{"compound": "La₂Mg₄AgAu", "space_group": "Amm2, no. 38", "method": "DFT-r2SCAN", "elastic constant (C44) [GPa]": 27.0, "elastic constant (C55) [GPa]": 24.2, "elastic constant (C66) [GPa]": 44.6}
{"compound": "B₂TeO₅", "space_group": "C2/c, no. 15", "method": "r²SCAN+rVV10", "elastic constant (C11) [GPa]": 21.6, "elastic constant (C12) [GPa]": 32.8, "elastic constant (C13) [GPa]": 20.2, "elastic constant (C22) [GPa]": 79.9, "elastic constant (C23) [GPa]": 21.0, "elastic constant (C33) [GPa]": 38.9}
{"compound": "C₁₆H₂₈Cl₆MnN₄", "space_group": "P-1, no. 2", "method": "r²SCAN+rVV10", "elastic constant (C11) [GPa]": 34.0, "elastic constant (C12) [GPa]": 13.2, "elastic constant (C13) [GPa]": 19.8, "elastic constant (C22) [GPa]": 27.8, "elastic constant (C23) [GPa]": 15.3, "elastic constant (C33) [GPa]": 39.3}
{"compound": "BaSrHfO4", "space_group": "I4mm", "method": "DFT-r2SCAN", "elastic constant (C11) [GPa]": 258, "elastic constant (C12) [GPa]": 53.1, "elastic constant (C13) [GPa]": 71.2, "elastic constant (C33) [GPa]": 218, "elastic constant (C44) [GPa]": 39.3, "elastic constant (C66) [GPa]": 65.7}
{"compound": "Ag6Au", "space_group": "R-3m", "method": "DFT-r2SCAN", "remark": "elastically unstable", "elastic constant (C11) [GPa]": 163, "elastic constant (C12) [GPa]": 89.9, "elastic constant (C13) [GPa]": 68.5, "elastic constant (C33) [GPa]": 180, "elastic constant (C44) [GPa]": 15.4, "elastic constant (C14) [GPa]": 30.3}
{"compound": "LaNi2Ga", "space_group": "Pmmn", "method": "DFT-r2SCAN", "elastic constant (C44) [GPa]": 3.8, "elastic constant (C55) [GPa]": 24.1, "elastic constant (C66) [GPa]": 42.7}
{"compound": "La₂Rh₃Ge₅", "space_group": "Ibam, no. 72", "method": "DFT-r2SCAN", "elastic constant (C44) [GPa]": 73.2, "elastic constant (C55) [GPa]": 44.2, "elastic constant (C66) [GPa]": 69.3}
{"compound": "Ba₂LaTi₃O₉", "space_group": "Cmmm, no. 65", "method": "r²SCAN+U", "elastic constant (C11) [GPa]": 329, "elastic constant (C12) [GPa]": 109, "elastic constant (C13) [GPa]": 118, "elastic constant (C22) [GPa]": 320, "elastic constant (C23) [GPa]": 121, "elastic constant (C33) [GPa]": 322}
{"compound": "C₁₀H₁₀Br₈N₂Sn", "space_group": "P-1, no. 2", "method": "r²SCAN+rVV10", "elastic constant (C24) [GPa]": 3.6, "elastic constant (C25) [GPa]": 1.2, "elastic constant (C26) [GPa]": 1.4, "elastic constant (C34) [GPa]": -1.2, "elastic constant (C35) [GPa]": -0.5, "elastic constant (C36) [GPa]": 0.2}
{"compound": "NiRu₃As₄", "space_group": "Pm, no. 6", "method": "DFT-r2SCAN", "elastic constant (C11) [GPa]": 324, "elastic constant (C12) [GPa]": 126, "elastic constant (C13) [GPa]": 120, "elastic constant (C22) [GPa]": 260, "elastic constant (C23) [GPa]": 133, "elastic constant (C33) [GPa]": 253}
{"compound": "Ca₂Mn(BO₃)₂", "space_group": "C2/m, no. 12", "method": "r²SCAN+U", "elastic constant (C44) [GPa]": 5.8, "elastic constant (C55) [GPa]": 61.2, "elastic constant (C66) [GPa]": 47.7, "elastic constant (C15) [GPa]": 20.4, "elastic constant (C25) [GPa]": -4.5, "elastic constant (C35) [GPa]": 2.0}
{"compound": "YPd₄Au₃", "space_group": "Pmma, no. 51", "method": "DFT-r2SCAN", "elastic constant (C44) [GPa]": 46.2, "elastic constant (C55) [GPa]": 27.4, "elastic constant (C66) [GPa]": 48.3}
{"compound": "YNb₂N₄", "space_group": "Cmcm, no. 63", "method": "DFT-r2SCAN", "elastic constant (C44) [GPa]": 154, "elastic constant (C55) [GPa]": 138, "elastic constant (C66) [GPa]": 188}
{"compound": "Ti₂Nb₂C₃", "space_group": "C2/m, no. 12", "method": "DFT-r2SCAN", "elastic constant (C46) [GPa]": 4.3}
{"compound": "C13H13AgN4O3S", "space_group": "P-1", "method": "r²SCAN+rVV10", "elastic constant (C45) [GPa]": -1.0, "elastic constant (C46) [GPa]": 3.4, "elastic constant (C56) [GPa]": 0.8}
{"compound": "NaAsS₂", "space_group": "P2₁/c, no. 14", "method": "DFT-r2SCAN", "elastic constant (C11) [GPa]": 35.0, "elastic constant (C12) [GPa]": 8.8, "elastic constant (C13) [GPa]": 10.1, "elastic constant (C22) [GPa]": 37.2, "elastic constant (C23) [GPa]": 7.0, "elastic constant (C33) [GPa]": 64.5}
{"compound": "Cd₂As₃I", "space_group": "C2/c, no. 15", "method": "r²SCAN+rVV10", "elastic constant (C11) [GPa]": 81.9, "elastic constant (C12) [GPa]": 40.9, "elastic constant (C13) [GPa]": 23.9, "elastic constant (C22) [GPa]": 77.3, "elastic constant (C23) [GPa]": 27.0, "elastic constant (C33) [GPa]": 70.6}
{"compound": "BaAg₄Si₂", "space_group": "Cmmm, no. 65", "method": "DFT-r2SCAN", "elastic constant (C44) [GPa]": 47.6, "elastic constant (C55) [GPa]": 25.2, "elastic constant (C66) [GPa]": 38.7}
{"compound": "Ca2Zn6Sn", "space_group": "P-3m1", "method": "DFT-r2SCAN", "elastic constant (C11) [GPa]": 82.5, "elastic constant (C12) [GPa]": 41.5, "elastic constant (C13) [GPa]": 49.5, "elastic constant (C33) [GPa]": 88.5, "elastic constant (C44) [GPa]": 30.8, "elastic constant (C14) [GPa]": 18.0}
{"compound": "Y₂TiFeSi₂", "space_group": "P-4m2, no. 115", "method": "DFT-r2SCAN", "elastic constant (C11) [GPa]": 141, "elastic constant (C12) [GPa]": 77.7, "elastic constant (C13) [GPa]": 60.1, "elastic constant (C33) [GPa]": 150, "elastic constant (C44) [GPa]": 60.8, "elastic constant (C66) [GPa]": 91.8}
{"compound": "Ca₂YRuO₆", "space_group": "Pc, no. 7", "method": "DFT-r2SCAN", "elastic constant (C46) [GPa]": 5.5}
{"compound": "Sr₂Cu₂ZrS₅", "space_group": "C2/m, no. 12", "method": "DFT-r2SCAN", "elastic constant (C44) [GPa]": 30.9, "elastic constant (C55) [GPa]": 32.5, "elastic constant (C66) [GPa]": 44.6, "elastic constant (C15) [GPa]": 0.3, "elastic constant (C25) [GPa]": 1.3, "elastic constant (C35) [GPa]": -4.6}
{"compound": "ZnHPO₄·H₂O", "space_group": "P-1, no. 2", "method": "r²SCAN+rVV10", "elastic constant (C44) [GPa]": 19.5, "elastic constant (C55) [GPa]": 23.7, "elastic constant (C66) [GPa]": 25.7, "elastic constant (C14) [GPa]": 2.7, "elastic constant (C15) [GPa]": -1.3, "elastic constant (C16) [GPa]": -0.1}
{"compound": "Cd(XeF₂)(BF₄)₂", "space_group": "P2₁/c, no. 14", "method": "r²SCAN+rVV10", "elastic constant (C44) [GPa]": 18.0, "elastic constant (C55) [GPa]": 12.2, "elastic constant (C66) [GPa]": 15.5, "elastic constant (C15) [GPa]": 2.5, "elastic constant (C25) [GPa]": -2.7, "elastic constant (C35) [GPa]": -6.3}
{"compound": "ZrFe₄Pt", "space_group": "F-43m, no. 216", "method": "DFT-r2SCAN", "elastic constant (C11) [GPa]": 266, "elastic constant (C12) [GPa]": 125, "elastic constant (C44) [GPa]": 91.4}
{"compound": "CrPd₅Au₂", "space_group": "I4/mmm, no. 139", "method": "DFT-r2SCAN", "elastic constant (C11) [GPa]": 250, "elastic constant (C12) [GPa]": 103, "elastic constant (C13) [GPa]": 153, "elastic constant (C33) [GPa]": 206, "elastic constant (C44) [GPa]": 75.8, "elastic constant (C66) [GPa]": 35.5}
{"compound": "BaCuB₂O₅", "space_group": "C2, no. 5", "method": "DFT-r2SCAN", "elastic constant (C44) [GPa]": 14.7, "elastic constant (C55) [GPa]": 23.5, "elastic constant (C66) [GPa]": 39.3, "elastic constant (C15) [GPa]": -12.1, "elastic constant (C25) [GPa]": 7.6, "elastic constant (C35) [GPa]": 2.3}
{"compound": "RuPt₇", "space_group": "Fm-3m, no. 225", "method": "DFT-r2SCAN", "elastic constant (C11) [GPa]": 329, "elastic constant (C12) [GPa]": 225, "elastic constant (C44) [GPa]": 85.7}
{"compound": "HfCuZn₁₁", "space_group": "C2/m, no. 12", "method": "DFT-r2SCAN", "elastic constant (C11) [GPa]": 173, "elastic constant (C12) [GPa]": 76.2, "elastic constant (C13) [GPa]": 74.5, "elastic constant (C22) [GPa]": 185, "elastic constant (C23) [GPa]": 85.2, "elastic constant (C33) [GPa]": 191}
{"compound": "CoRh₆Zn", "space_group": "C2/m, no. 12", "method": "DFT-r2SCAN", "elastic constant (C46) [GPa]": 6.9}
{"compound": "CaYRh₄Sn₂", "space_group": "P-6m2, no. 187", "method": "DFT-r2SCAN", "elastic constant (C11) [GPa]": 183, "elastic constant (C12) [GPa]": 86.5, "elastic constant (C13) [GPa]": 49.8, "elastic constant (C33) [GPa]": 97.7, "elastic constant (C44) [GPa]": 33.5}
{"compound": "V₄MnRu", "space_group": "P4/mmm, no. 123", "method": "DFT-r2SCAN", "elastic constant (C11) [GPa]": 324, "elastic constant (C12) [GPa]": 59.8, "elastic constant (C13) [GPa]": 64.4, "elastic constant (C33) [GPa]": 327, "elastic constant (C44) [GPa]": 90.8, "elastic constant (C66) [GPa]": 92.9}